Simulation summary

Ge1 N2 Zn1 (I-42d, No. 122), -1% (001) biaxial strain by DFT-r2SCAN -> lattice constant a 4.512 Å, lattice constant c 8.851 Å, density 6.121 g/cm³, mean distance to the nearest neighbour 1.903 Å, shortest distance from N to its first shell of neighbours 1.862 Å, longest distance from N to its first shell of neighbours 2.027 Å
Br3 Hg1 Li1 (C2/m, No. 12), -1% (001) biaxial strain by r²SCAN+D3(BJ) -> lattice constant a 13.27 Å, lattice constant b 3.926 Å, lattice constant c 10.96 Å, density 5.205 g/cm³, mean distance to the nearest neighbour 2.597 Å, shortest distance from Li to its first shell of neighbours 2.594 Å
LuHAt2 (P63/mmc) by HSE06+D3 -> lattice constant a 3.989 Å, lattice constant c 16.17 Å, density 8.883 g/cm³, mean distance to the nearest neighbour 2.731 Å, shortest distance from H to its first shell of neighbours 2.303 Å, longest distance from H to its first shell of neighbours 2.303 Å
SnGe7Si4 (P1), +1.6% biaxial strain in the (001) plane by DFT-r2SCAN -> lattice constant a 7.047 Å, lattice constant b 7.048 Å, lattice constant c 6.915 Å, density 4.390 g/cm³, mean distance to the nearest neighbour 2.433 Å, shortest distance from Sn to its first shell of neighbours 2.595 Å
Pt3Au (P-6m2) by DFT-r2SCAN -> lattice constant a 2.775 Å, lattice constant c 9.509 Å, density 20.48 g/cm³, mean distance to the nearest neighbour 2.775 Å
As1 Br1 Cd2 (I-42d, No. 122) by DFT-HSE06 -> lattice constant a 6.267 Å, lattice constant c 12.96 Å, density 4.956 g/cm³, mean distance to the nearest neighbour 2.661 Å
Al2 B6 N5 P3 (P3m1, No. 156), -3% (0001) biaxial strain by DFT-r2SCAN -> lattice constant a 2.864 Å, lattice constant c 19.85 Å, density 3.318 g/cm³, mean distance to the nearest neighbour 1.687 Å, shortest distance from N to its first shell of neighbours 1.562 Å, longest distance from N to its first shell of neighbours 1.868 Å
PtS2Cl2 (C2/m), +1.6% uniaxial strain along [010] by HSE06+D3 -> lattice constant a 13.81 Å, lattice constant b 3.641 Å, lattice constant c 4.282 Å, density 5.146 g/cm³, mean distance to the nearest neighbour 2.211 Å, shortest distance from S to its first shell of neighbours 2.061 Å
Ca2SCl2 (P-3m1) by HSE06+D3 -> lattice constant a 4.066 Å, lattice constant c 9.131 Å, density 2.326 g/cm³, mean distance to the nearest neighbour 2.758 Å
ZrSe2 (R-3m), -0.75% biaxial strain in the (0001) plane by HSE06+D3 -> lattice constant a 3.748 Å, lattice constant c 19.53 Å, density 5.225 g/cm³, mean distance to the nearest neighbour 2.678 Å, shortest distance from Zr to its first shell of neighbours 2.678 Å, longest distance from Zr to its first shell of neighbours 2.678 Å [experiment: unstrained ZrSe2 (hexagonal, P-3m1): density 5.48 g/cm³]
Au2 Cs1 Rb1 Se4 Te2 (C2, No. 5), uniaxial [100] strain of +0.5% by DFT-r2SCAN -> lattice constant a 6.942 Å, lattice constant b 12.89 Å, lattice constant c 7.883 Å, density 5.726 g/cm³, mean distance to the nearest neighbour 2.684 Å, shortest distance from Rb to its first shell of neighbours 3.531 Å
Cu1 Nb6 Ni2 Pt3 (C2/m, No. 12), pressurized to 20 GPa by DFT-r2SCAN -> lattice constant a 9.533 Å, lattice constant b 5.355 Å, lattice constant c 6.653 Å, density 12.95 g/cm³, mean distance to the nearest neighbour 2.670 Å, shortest distance from Ni to its first shell of neighbours 2.665 Å